Simulation summary

free-standing ZrO2 slab (parent phase: monoclinic P21/c, orientation: (-111), cation layers: 6), bare, doped with 2 Dy for Zr and 1 O vacancy per 44 Å² cell, dopants in the outermost cation layer by PBEsol on r2SCAN+rVV10 geometries (remark: not checked against measurements) => solution energy (taking up bixbyite Dy2O3 and giving off monoclinic ZrO2) -0.283 eV per Dy, change on doping in the vacuum-level step (face near the dopants minus far face) -0.95 eV
free-standing (100) slab of polar orthorhombic (Pca21) HfO2 with 6 cation layers, polar axis c, 1×2 cell, bare, doped with 2 Dy for Hf and 1 O vacancy per 51 Å² cell, dopants in the second cation layer by r2SCAN+rVV10 (remark: not checked against measurements) => solution energy (taking up bixbyite Dy2O3 and giving off monoclinic HfO2) 0.481 eV per Dy, change on doping in the vacuum-level step (face near the dopants minus far face) -0.06 eV